With r²SCAN+rVV10, we obtain for CO adsorbate on a bare silicon (100) substrate, p(2×2) buckled-dimer surface (coverage 0.85 per nm², intact) a deformation energy of the surface of 0.13 eV, a ΔE_def of the adsorbate of 0.01 eV, an interaction energy (E_int) of the distorted fragments, adsorbate and surface of -1.20 eV, a nonlocal dispersion contribution to the adsorption energy of -0.11 eV, an adsorption-induced change in zero-point energy of 0.07 eV and a top harmonic vibrational wavenumber of the adsorbate of 2087 cm-1.

Calculations on SiF4 adsorbed on α-cristobalite SiO2(101) with 4.9 Si-CH3 per nm² (coverage 0.61 per nm², intact) with r²SCAN+rVV10 yield a deformation energy of the surface of 0.01 eV, a ΔE_def of the adsorbate of 0.00 eV, an interaction energy (E_int) of the distorted fragments, adsorbate and surface of -0.26 eV, a nonlocal dispersion contribution to the adsorption energy of -0.18 eV, an adsorption-induced change in zero-point energy of 0.01 eV and a top harmonic vibrational wavenumber of the adsorbate of 1023 cm-1.

Calculations on Hf(NMe2)4 adsorbed on bare monoclinic HfO2(001) (coverage 0.95 per nm², intact) with r²SCAN+rVV10 (remark: partly dissociated, with a bond stretched by over 18%; the clean slab may have lower forms) yield a deformation energy of the surface of 1.24 eV, a ΔE_def of the adsorbate of 3.09 eV, an interaction energy (E_int) of the distorted fragments, adsorbate and surface of -9.38 eV and a nonlocal dispersion contribution to the adsorption energy of -1.13 eV.

Calculations on In(acac)3 adsorbed on α-Al2O3(0001), hydroxylated to 15.3 bridging OH per nm² (coverage 0.73 per nm², intact) with r²SCAN+rVV10 yield a deformation energy of the surface of 0.50 eV, a ΔE_def of the adsorbate of 1.72 eV, an interaction energy (E_int) of the distorted fragments, adsorbate and surface of -4.06 eV and a nonlocal dispersion contribution to the adsorption energy of -1.22 eV.

Calculations on SiF4 adsorbed on β-Si3N4(0001) with 6.0 OH and 6.0 NH per nm² (coverage 0.67 per nm², intact) with r²SCAN+rVV10 (remark: the surface is metastable, as it has a lower form) yield a deformation energy of the surface of 0.01 eV, a ΔE_def of the adsorbate of 0.01 eV, an interaction energy (E_int) of the distorted fragments, adsorbate and surface of -0.42 eV, a nonlocal dispersion contribution to the adsorption energy of -0.21 eV, an adsorption-induced change in zero-point energy of 0.02 eV and a top harmonic vibrational wavenumber of the adsorbate of 1034 cm-1.